Calculated properties

Mg$_2$TaN$_3$ (C2/c) / PBEsol / hole effective mass m$_h$* harmonically averaged over directions 0.594 mₑ / Voigt–Reuss–Hill shear modulus 73.09 GPa / Hill Young's modulus E$_H$ 189.2 GPa / Poisson's ratio ν$_H$ in the Hill approximation 0.295 / longitudinal sound velocity v$_l$ (polycrystalline) 6.384 km s⁻¹
CsAcSSe (R3m) / AM05 (remark: doubtful) / hole effective mass m$_h$* harmonically averaged over directions 0.903 mₑ
SrMg$_2$P$_2$O$_8$ (R-3) / PBEsol (remark: doubtful) / hole effective mass m$_h$* harmonically averaged over directions 2.304 mₑ
CuIrGeS4 (Imma) / PBEsol / hole effective mass m$_h$* harmonically averaged over directions 0.534 mₑ / Voigt–Reuss–Hill shear modulus 57.97 GPa / Hill Young's modulus E$_H$ 148.1 GPa / Poisson's ratio ν$_H$ in the Hill approximation 0.277 / longitudinal sound velocity v$_l$ (polycrystalline) 5.443 km s⁻¹
RbCsPtC$_2$ (P3m1) / LDA / hole effective mass m$_h$* harmonically averaged over directions 0.335 mₑ
Mg$_4$TaNbN$_6$ (C2) / LDA / hole effective mass m$_h$* harmonically averaged over directions 0.634 mₑ / excess enthalpy over a mechanical mixture of C2/c Mg$_2$TaN$_3$ and C2/c Mg$_2$NbN$_3$ 0.146 meV per atom
MgSbSe$_2$I (C2/m) / LMBJ / hole effective mass m$_h$* harmonically averaged over directions 0.808 mₑ
Mg$_2$SnGe$_2$O$_8$ (C2/m) / r2SCAN / hole effective mass m$_h$* harmonically averaged over directions 2.916 mₑ / highest Γ-point phonon frequency of the simulation cell 701.2 1/cm